First-principles data

Formula; Method; Remark; Relaxed-ion inverse interface capacitance [m²/F]; ΔEOT (relaxed ions) [Å]
tetragonal TiAl(101) covered by hexagonal AlN(11-20); r2SCAN+rVV10; "an idealized interface; this method failed its lab check"; -0.8; -0.3
monolayer GaSe covered by hexagonal Si3N4(0001); r2SCAN+rVV10; "an idealized interface; this method failed its lab check"; -3.0; -1.0
cubic CoSi2(110) covered by cubic BaZrO3(110); r2SCAN+rVV10; "it rests on a soft mode; an idealized interface; this method failed its lab check"; 0.6; 0.2
I41/amd HfSiO4(101) on monolayer MoS2; r2SCAN+rVV10; "an idealized interface; this method failed its lab check"; 5.2; 1.8
monolayer ZrS2 covered by cubic BaF2(111); r2SCAN+rVV10; "an idealized interface; this method failed its lab check"; 5.4; 1.8
fcc Pt(100) covered by monoclinic La2Si2O7(001); r2SCAN+rVV10; "an idealized interface; this method failed its lab check"; 2.4; 0.8
P63/mmc BN(0001) on monolayer WSe2; r2SCAN+rVV10; "an idealized interface; this method failed its lab check"; 8.6; 3.0
monolayer WSe2 covered by rhombohedral Ga2O3(0001); r2SCAN+rVV10; "an idealized interface; this method failed its lab check"; 2.5; 0.9
P-3m1 Ca(OH)2(0001) on Fm-3m Pt(111), which rearranged; r2SCAN+rVV10; "an idealized interface; this method failed its lab check"; -6.2; -2.1
fcc Cu(110) covered by cubic HfO2(110) (distorted by relaxation); r2SCAN+rVV10; "it rests on a soft mode; an idealized interface; this method failed its lab check"; 1.8; 0.6
fcc Pt(111) covered by ferroelectric orthorhombic ZrO2(110); r2SCAN+rVV10; "an idealized interface; this method failed its lab check"; 0.5; 0.2
cubic TiN(100) covered by SiO2(001) [P4_12_12]; r2SCAN+rVV10; "an idealized interface; this method failed its lab check"; 0.4; 0.1
fcc Ag(111) covered by cubic BaF2(111); r2SCAN+rVV10; "an idealized interface; this method failed its lab check"; -0.6; -0.2
Pnma SrHfO3(010) on Fm-3m Pt(100); r2SCAN+rVV10; "an idealized interface; this method failed its lab check"; -0.1; 0.0
fcc Ag(111) covered by trigonal GeO2(10-10); r2SCAN+rVV10; "an idealized interface; this method failed its lab check"; -0.8; -0.3
cubic Ir(100) covered by monoclinic ZrO2(110); r2SCAN+rVV10; "an idealized interface; this method failed its lab check"; 0.2; 0.1